Calculated properties

HSE06 gives Ti2SnO6 (titanium tin oxide) [P-31m, No. 162] a maximum directional lattice thermal conductivity κ_lat at T = 300 K (BTE with HSE06 force constants) of 7.89 W/mK.
HSE06 gives Zr3SnO8 (zirconium tin oxide) [P2, No. 3] (temperature: 300) a maximum directional lattice thermal conductivity κ_lat at T = 300 K (BTE with HSE06 force constants) of 10.71 W/mK, a mean phonon thermal conductivity κ_ph at 300 K for isotopically pure material (Boltzmann transport, HSE06) of 9.26 W/mK, a fractional four-phonon scattering rate Γ_4/Γ_tot of heat-carrying phonons at 300 K from the HSE06 Boltzmann transport equation (BTE) of 3.0 %, a MFP below which phonons contribute 50% of κ_lat at 300 K (HSE06, BTE) of 37.4 nm, a HSE06 lattice thermal conductivity in the a direction at 300 K from the phonon BTE of 10.61 W/mK and a lattice thermal conductivity κ_b at 300 K from HSE06 BTE calculations of 6.86 W/mK.
HSE06 predicts that monticellite (CaMgSiO4) [Pnma] (temperature: 300) has a maximum directional lattice thermal conductivity κ_lat at T = 300 K (BTE with HSE06 force constants) of 6.71 W/mK, a mean phonon thermal conductivity κ_ph at 300 K for isotopically pure material (Boltzmann transport, HSE06) of 6.04 W/mK, a fractional four-phonon scattering rate Γ_4/Γ_tot of heat-carrying phonons at 300 K from the HSE06 Boltzmann transport equation (BTE) of 6.4 %, a MFP below which phonons contribute 50% of κ_lat at 300 K (HSE06, BTE) of 22.7 nm, a HSE06 lattice thermal conductivity in the a direction at 300 K from the phonon BTE of 4.44 W/mK and a lattice thermal conductivity κ_b at 300 K from HSE06 BTE calculations of 6.71 W/mK. In the lab, CaMgSiO4 (Pnma) shows a thermal conductivity of 3.19 W/(m K) (monticellite, 298 K).
HSE06 predicts that Sr3(BO3)As [P63/mmc, No. 194] has a maximum directional lattice thermal conductivity κ_lat at T = 300 K (BTE with HSE06 force constants) of 2.62 W/mK.
HSE06 gives K2GeSe3 [P-1] a maximum directional lattice thermal conductivity κ_lat at T = 300 K (BTE with HSE06 force constants) of 0.50 W/mK.
HSE06 predicts that Zn2GeSiN4 [Pmn21, No. 31] has a maximum directional lattice thermal conductivity κ_lat at T = 300 K (BTE with HSE06 force constants) of 63.60 W/mK.
HSE06 predicts that Zn3BeS4 (zinc beryllium sulfide) [R3m, No. 160] (temperature: 300) has a maximum directional lattice thermal conductivity κ_lat at T = 300 K (BTE with HSE06 force constants) of 17.42 W/mK, a mean phonon thermal conductivity κ_ph at 300 K for isotopically pure material (Boltzmann transport, HSE06) of 18.08 W/mK, a fractional four-phonon scattering rate Γ_4/Γ_tot of heat-carrying phonons at 300 K from the HSE06 Boltzmann transport equation (BTE) of 10.0 %, a MFP below which phonons contribute 50% of κ_lat at 300 K (HSE06, BTE) of 129.8 nm, a HSE06 lattice thermal conductivity in the a direction at 300 K from the phonon BTE of 17.42 W/mK and a lattice thermal conductivity κ_b at 300 K from HSE06 BTE calculations of 17.42 W/mK.
HSE06 gives zinc aluminate spinel a maximum directional lattice thermal conductivity κ_lat at T = 300 K (BTE with HSE06 force constants) of 29.45 W/mK.
HSE06 gives Na2CdSnS4 (sodium cadmium tin sulfide) [I-4, No. 82] a maximum directional lattice thermal conductivity κ_lat at T = 300 K (BTE with HSE06 force constants) of 2.52 W/mK and a HSE06 isotope effect P = κ_pure/κ_nat − 1 on the lattice thermal conductivity at 300 K of 0.53 %.
HSE06 gives Mg2OS [Pmmn, No. 59] a maximum directional lattice thermal conductivity κ_lat at T = 300 K (BTE with HSE06 force constants) of 11.13 W/mK and a HSE06 isotope effect P = κ_pure/κ_nat − 1 on the lattice thermal conductivity at 300 K of 2.67 %.
HSE06 predicts that high-pressure clinoenstatite (magnesium metasilicate) (temperature: 300) has a maximum directional lattice thermal conductivity κ_lat at T = 300 K (BTE with HSE06 force constants) of 16.38 W/mK, a mean phonon thermal conductivity κ_ph at 300 K for isotopically pure material (Boltzmann transport, HSE06) of 10.65 W/mK, a fractional four-phonon scattering rate Γ_4/Γ_tot of heat-carrying phonons at 300 K from the HSE06 Boltzmann transport equation (BTE) of 8.8 %, a MFP below which phonons contribute 50% of κ_lat at 300 K (HSE06, BTE) of 33.3 nm, a HSE06 lattice thermal conductivity in the a direction at 300 K from the phonon BTE of 8.82 W/mK and a lattice thermal conductivity κ_b at 300 K from HSE06 BTE calculations of 7.72 W/mK. In the lab, MgSiO3 (enstatite, Pbca) shows a thermal conductivity of 4.47 W/(m K) (293 K).
HSE06 gives Zn2NiSeO6 [R3, No. 146] (temperature: 300) (remark: without scattering by spins) a maximum directional lattice thermal conductivity κ_lat at T = 300 K (BTE with HSE06 force constants) of 5.52 W/mK, a mean phonon thermal conductivity κ_ph at 300 K for isotopically pure material (Boltzmann transport, HSE06) of 4.92 W/mK, a HSE06 lattice thermal conductivity in the a direction at 300 K from the phonon BTE of 5.52 W/mK, a lattice thermal conductivity κ_b at 300 K from HSE06 BTE calculations of 5.52 W/mK and a κ_L along c at 300 K (HSE06, phonon BTE) of 3.57 W/mK.